DFT results

Within HSEsol, rhombohedral Ge$_{3}$C [R$\bar{3}$m] is found to have a density of states within about 0.2 eV of the Fermi energy of 0.061 states/eV per atom. tetragonal KSr$_{2}$SbO [P4/mmm] was studied in MACE-MPA-0 (machine-learned potential), where its elastic modulus C$_{44}$ equals 25.38 GPa, its ν$_{VRH}$ equals 0.233, its longitudinal sound velocity v$_{l}$ (polycrystalline) equals 4.364 km/s, its transverse wave speed c$_{T}$ in a polycrystalline solid equals 2.575 km/s and its Debye temperature from elastic constants equals 281.7 K.